PET-OMAD-S (machine-learned potential) gives monoclinic CGe3Si12 (space group Pm) an average volume per atom of 19.0 Å3/atom. PBE gives the N_C defect (next to 3 Si) in trigonal C2NbSi (space group P3m1) (1 in 16) a cell parameter a of 3.198 Å, a c of 11.09 Å, an average of the 3 shortest interatomic distances from the doping site of 1.941 Å and a change in average atomic volume of -0.654 %. PBEsol gives Ru substituting for Ni in CoNi3Si8 (space group Pm-3m) (1 in 12) (remark: doubtful) a DOS near EF (about ±0.4 eV) of 0.172 states/eV per atom. PBE gives orthorhombic IrSSb(100) (space group Pmn2_1) (7.7 Å film) a surface energy of 1.31 J/m2.